| compound | case | method | remark | result |
|---|---|---|---|---|
| BC adspecies on the Al termination of RuAl(100) | - | rev-vdW-DF2 | - | adsorbate net charge from Bader charge analysis -2.27 e; adsorbate-induced work function change, one adsorbate per 1.07 nm² 0.54 eV; maximum harmonic vibrational wavenumber of the adsorbate 1469 cm^-1 |
| octafluorocyclobutane adsorbed on bare α-Al2O3(0001) | coverage 0.73 per nm², intact | r2SCAN+rVV10 | - | Q_Bader(adsorbate), net -0.04 e; adsorption-induced vacuum level shift -0.41 eV |
| Ni(Me-amd) adsorbed on Al/Ni-terminated NiAl(110) precovered with 4.9 CN per nm² | 1.64 nm² cell, Me-amd: N,N'-dimethylacetamidinate | rev-vdW-DF2 | - | adsorbate net charge from Bader charge analysis -0.60 e; Δφ on adsorption -1.05 eV; maximum harmonic vibrational wavenumber of the adsorbate 3073 cm^-1 |
| atomic O adsorbed on Ni/Si-terminated NiSi(111) precovered with 10.4 O per nm² | 1.16 nm² cell | rev-vdW-DF2 | the surface itself rearranges; the layer rearranges into a lower form than its reference; the layer has a lower arrangement that the search missed; the search may have missed a lower arrangement of the layer; may include a further rebuilding of the surface | adsorbate net charge from Bader charge analysis -1.62 e; Δφ on adsorption 0.00 eV; maximum harmonic vibrational wavenumber of the adsorbate 926 cm^-1 |
| Co(CH2CHCH)(CO)3* on Co/Si-terminated CoSi(100) precovered with 3.8 CO/nm² | 1.56 nm² cell | rev-vdW-DF2 | - | adsorbate net charge from Bader charge analysis -0.70 e; Δφ on adsorption -0.01 eV; maximum harmonic vibrational wavenumber of the adsorbate 3143 cm^-1 |
| CH3C on Ru(0001) | - | rev-vdW-DF2 | - | adsorbate net charge from Bader charge analysis -0.41 e; adsorbate-induced work function change, one adsorbate per 1.02 nm² -0.35 eV; maximum harmonic vibrational wavenumber of the adsorbate 2980 cm^-1 |
| BF2 on Ir(111) | - | rev-vdW-DF2 | - | adsorbate net charge from Bader charge analysis 0.08 e; adsorbate-induced work function change, one adsorbate per 1.03 nm² 0.31 eV; maximum harmonic vibrational wavenumber of the adsorbate 1248 cm^-1 |
| chlorine adatom on chlorine-precovered molybdenum (321) (7.2 × 10¹⁴ preadsorbed atoms/cm²) | 1.11 nm² cell | rev-vdW-DF2 | - | adsorbate net charge from Bader charge analysis -0.54 e; Δφ on adsorption 0.16 eV; maximum harmonic vibrational wavenumber of the adsorbate 267 cm^-1 |
| Co(Me-amd) adsorbed on Co/Si-terminated CoSi2(110) | Me-amd: N,N'-dimethylacetamidinate | rev-vdW-DF2 | - | adsorbate net charge from Bader charge analysis -0.60 e; adsorbate-induced work function change, one adsorbate per 1.21 nm² -1.22 eV; maximum harmonic vibrational wavenumber of the adsorbate 3061 cm^-1 |
| pyridine adsorbed on bare AlN(10-10) | coverage 1.08 per nm², intact | r2SCAN+rVV10 | - | Q_Bader(adsorbate), net -0.05 e; adsorption-induced vacuum level shift -1.60 eV |
| HF adsorption complex on Si0.5Ge0.5(100)-(2x1) at an hydrogen coverage of one atom per dimer atom | coverage 0.82 per nm², intact | r2SCAN+rVV10 | one random arrangement of the alloy | Q_Bader(adsorbate), net -0.05 e; adsorption-induced vacuum level shift 0.04 eV |
| H2S adsorbed on amine-functionalized monoclinic HfO2(001) with bridging NH2 and bridging OH at 3.8 and 3.8 per nm², respectively | coverage 0.95 per nm², intact | r2SCAN+rVV10 | the surface is metastable, as it has a lower form | Q_Bader(adsorbate), net 0.01 e; adsorption-induced vacuum level shift -0.06 eV |
| HfCp(NMe2)3 adsorbed on Co(0001), with a full layer of H in fcc hollows | coverage 1.19 per nm², intact | r2SCAN+rVV10 | - | Q_Bader(adsorbate), net 0.05 e; ΔΦ -0.56 eV; absolute value of the Hirshfeld magnetic moment on the adsorbate 0.02 μB |
| InI3-adsorbed α-cristobalite SiO2 (101) surface, 4.9 single silanol groups/nm² | coverage 0.61 per nm², intact | r2SCAN+rVV10 | - | Q_Bader(adsorbate), net 0.01 e; adsorption-induced vacuum level shift 0.28 eV |
| Si(CH3)3 on Pt(111) | - | rev-vdW-DF2 | - | adsorbate net charge from Bader charge analysis 0.61 e; adsorbate-induced work function change, one adsorbate per 1.29 nm² -0.55 eV; maximum harmonic vibrational wavenumber of the adsorbate 2995 cm^-1 |
| In(acac)3 adsorbed on hydroxylated β-Ga2O3(010), with 5.8 terminal OH and 5.8 bridging OH per nm² | coverage 0.49 per nm², intact | r2SCAN+rVV10 | partly dissociated, with a bond stretched by over 18% | Q_Bader(adsorbate), net 0.01 e; adsorption-induced vacuum level shift -0.61 eV |
| Al-terminated γ-TiAl(110) surface with adsorbed Al(CH3CH(CH2)CH3)(CH3) | - | rev-vdW-DF2 | some starts fell apart, so it may be short-lived | adsorbate net charge from Bader charge analysis -0.66 e; adsorbate-induced work function change, one adsorbate per 1.37 nm² -0.25 eV; maximum harmonic vibrational wavenumber of the adsorbate 3000 cm^-1 |
| Mo(HCl)(NH2)Cl4 on β-Mo2N(001) with both Mo and N atoms in the terminating layer | - | rev-vdW-DF2 | some starts fell apart, so it may be short-lived | adsorbate net charge from Bader charge analysis -1.28 e; adsorbate-induced work function change, one adsorbate per 1.08 nm² 0.10 eV; maximum harmonic vibrational wavenumber of the adsorbate 3438 cm^-1 |
| Sn(NMe2)4 adsorbed on bare Cu(111) | coverage 0.67 per nm², intact | r2SCAN+rVV10 | partly dissociated, with a bond stretched by over 18%; at best metastable, as a reacted form is lower in r2SCAN+rVV10 | Q_Bader(adsorbate), net -0.39 e; ΔΦ -0.70 eV |
| WF6 adsorbed on bare TiN(100) | coverage 0.86 per nm², intact | r2SCAN+rVV10 | - | Q_Bader(adsorbate), net -1.37 e; ΔΦ 2.04 eV |
| Rh(cod)Cp adsorbed on Rh(111) precovered with 5.1 H per nm² | 1.57 nm² cell, cod: 1,5-cyclooctadiene | rev-vdW-DF2 | - | adsorbate net charge from Bader charge analysis 0.17 e; Δφ on adsorption -1.67 eV; maximum harmonic vibrational wavenumber of the adsorbate 3098 cm^-1 |
| W(CO)6 adsorbed on a bare anatase TiO2(101) slab | coverage 0.86 per nm², intact | r2SCAN+rVV10 | - | Q_Bader(adsorbate), net 0.01 e; adsorption-induced vacuum level shift -0.62 eV |
| Sc(CH3C(CH2)CH3)I2 on Al/Sc-terminated Al3Sc(111) | - | rev-vdW-DF2 | - | adsorbate net charge from Bader charge analysis 0.04 e; adsorbate-induced work function change, one adsorbate per 1.16 nm² -0.61 eV; maximum harmonic vibrational wavenumber of the adsorbate 3077 cm^-1 |
| PO adsorbate on the Al/Co-terminated CoAl(110) facet | - | rev-vdW-DF2 | - | adsorbate net charge from Bader charge analysis -0.54 e; adsorbate-induced work function change, one adsorbate per 0.91 nm² 0.74 eV; maximum harmonic vibrational wavenumber of the adsorbate 1195 cm^-1 |